Computed values

- (NH4)2Cd3(SO4)3(OH)2·2H2O in Cmc21: r²SCAN+rVV10 N-site V_zz -0.31 ×10²¹ V/m², EFG asymmetry parameter η at the N site 0.91, magnitude of C_Q(N) 0.154 MHz, position of the highest-frequency peak in the nitrogen NQR spectrum 0.150 MHz
- La4P3S in Cmmm: r²SCAN+rVV10 elastic stiffness constant C11 140 GPa, elastic stiffness constant C12 28.0 GPa, elastic stiffness constant C13 72.4 GPa, elastic stiffness constant C22 188 GPa, elastic stiffness constant C23 28.4 GPa, elastic stiffness constant C33 142 GPa